Simulation summary

When the (100) surface of Zr2Cu2In in P42/mnm is calculated with r²SCAN, the surface energy is 2.00 J/m^2.

When the (100) surface plane of O6 Ru1 Sr2 Ta1 in C2/m, No. 12 is calculated with r²SCAN, the surface energy is 1.36 J/m^2.

We ran r²SCAN on the (001) surface plane of C4 Ta1 V5 in C2/m, No. 12 and found that its surface energy is 2.83 J/m^2.

When the (110) surface plane of Re1 Ta2 Tc1 in Fm-3m, No. 225 is calculated with r²SCAN, the surface energy is 3.34 J/m^2.

When the (100) surface plane of Bi2 Ni3 S2 in I2_13, No. 199 (ISPIN = 1) is calculated with r2SCAN+rVV10, the surface energy is 0.83 J/m^2.

When the (201) surface of Ti4InN in C2/m is calculated with r²SCAN, the surface energy is 1.90 J/m^2.

When the (21-30) surface plane of Mo1 Te1 in P6_3/m, No. 176 is calculated with PBEsol, the surface energy is 0.06 J/m^2.

We ran r²SCAN on the (11-23) surface of Dy2Fe14Al3 in R-3m and found that its surface energy is 1.85 J/m^2.

We ran r²SCAN on the (010) surface of Rh6AgIn5 in Cmmm and found that its surface energy is 1.47 J/m^2.

We ran r²SCAN on the (111) surface plane of B2 Ir5 Ni1 Sc2 in P4/mbm, No. 127 (ISPIN = 1) and found that its surface energy is 2.47 J/m^2.

We ran r²SCAN on the (10-10) surface plane of Ca1 Cu3 Mn3 O12 Ru1 in R-3, No. 148 and found that its surface energy is 1.54 J/m^2.

We ran r²SCAN on the (01-15) surface plane of Co9 Hf2 Tb1 in R-3m, No. 166 and found that its surface energy is 2.28 J/m^2.

When the (110) surface plane of wurtz-stannite AgCd2GaS4 is calculated with r²SCAN, the surface energy is 0.35 J/m^2.

We ran r²SCAN on the (10-11) surface plane of Fe3 Mo2 Si1 in P6_3/mmc, No. 194 and found that its surface energy is 2.93 J/m^2.

We ran r²SCAN on the (121) surface plane of Ag2 Ga1 In1 S4 in I-4, No. 82 and found that its surface energy is 0.56 J/m^2.

We ran r²SCAN on the (0001) surface plane of Fe1 Ga1 O6 Te1 in P-31c, No. 163 (remark: may be polar) and found that its surface energy is 2.02 J/m^2.